formula	space group	case	method	remark	result
HfC	No. 225	vacancy-mediated hafnium self-diffusion, self-diffusion	RPBE on r²SCAN geometries	not checked against measurements; a lower path may be missing; activation energies built on it missed their lab check	barrier to long-range 3D migration 4.68 eV
PtAl	No. 198	free-standing (100) nanofilm (thickness 1.22 nm), film of 10 atomic layers, two mixed Al/Pt surfaces cut 0.92 Å above the underlying Al/Pt layer, top surface covered with an ordered hydrogen adlayer of 4.2 atoms nm⁻²	PBEsol + non-self-consistent spin-orbit coupling on rescaled r²SCAN geometries	-	density of states at the Fermi energy per conductor atom 0.236 states/(eV atom)